First-principles data

| Compound | Space group | Case | Functional | Result | observed |
|---|---|---|---|---|---|
| SnGeSi2O8 | Pmmm | - | GGA-PBEsol | lowest optical phonon frequency at Γ (imaginary shown as negative) 135.4 cm-1 | - |
| LN | R-3c | - | GGA-PBEsol | lowest optical phonon frequency at Γ (imaginary shown as negative) -355.2 cm-1; mean electronic dielectric constant ε∞ 6.575; mean long-wavelength refractive index 2.564 | LiNbO3 (R3c): electronic permittivity 4.5 (single crystal, at 1060 nm, square of refractive index at 1.06 um); LiNbO3 (trigonal, R3c): refractive index 2.286 (at 633 nm) |
| Hg3Zn3S5Se | P3m1 | - | MACE-MPA-0+D3(BJ) (machine-learned potential) | lowest optical phonon frequency at Γ (imaginary shown as negative) 17.51 cm-1 | - |
| half-Heusler ZrPtGe | F-43m | on the lattice of TiPtGe | r2SCAN meta-GGA | lowest optical phonon frequency at Γ (imaginary shown as negative) 214.0 cm-1 | - |
| Sb2SSeTe | - | free-standing 2D crystal | PBE+D3(BJ) | lowest optical phonon frequency at Γ (imaginary shown as negative) 49.15 cm-1 | - |
| ScTeCl | - | free-standing 2D crystal, uniaxial strain of +1.2% in the sheet plane, transverse to the shortest primitive vector | DFT-LDA | lowest optical phonon frequency at Γ (imaginary shown as negative) 30.32 cm-1 | - |
| Cd3ZnS3Se | Pm | - | Stillinger-Weber (force field) | lowest optical phonon frequency at Γ (imaginary shown as negative) 88.72 cm-1 | - |
| Al4TeSe2S | - | free-standing 2D crystal | r2SCAN meta-GGA | lowest optical phonon frequency at Γ (imaginary shown as negative) 63.25 cm-1 | - |
| AuScZn2 intermetallic | Fm-3m | - | GGA-PBE | lowest optical phonon frequency at Γ (imaginary shown as negative) 104.2 cm-1 | - |
| gallium(II) selenide | - | free-standing 2D crystal, -0.8% equibiaxial in-plane strain | MACE-MPA-0 (machine-learned potential) | lowest optical phonon frequency at Γ (imaginary shown as negative) 57.69 cm-1 | - |
| RbLaS2 | R-3m | +0.8% uniaxial strain along [0001] | GGA-PBEsol | lowest optical phonon frequency at Γ (imaginary shown as negative) 67.38 cm-1; mean electronic dielectric constant ε∞ 4.813; mean long-wavelength refractive index 2.194; Δn (ne − no) -0.270 | - |
| indium gallium arsenide (InGaAs2) | P3m1 | biaxially strained by -1.5% in the (0001) plane, cell otherwise fixed | GGA-PBE | lowest optical phonon frequency at Γ (imaginary shown as negative) 42.22 cm-1 | - |
| B2CS | R3m | - | PET-MAD-S 1.6 (machine-learned potential) | lowest optical phonon frequency at Γ (imaginary shown as negative) 283.2 cm-1 | - |
| Ga2PN | P-4m2 | - | DFT-LDA | lowest optical phonon frequency at Γ (imaginary shown as negative) 129.2 cm-1 | - |
| ZnTe | P63mc | - | GGA-PBEsol | lowest optical phonon frequency at Γ (imaginary shown as negative) 38.69 cm-1 | - |
| yttrium scandium indium nitride (YScInN3) | P3m1 | +3.6% shear, axes [11-20] and [0001] | r2SCAN meta-GGA | lowest optical phonon frequency at Γ (imaginary shown as negative) 98.10 cm-1 | - |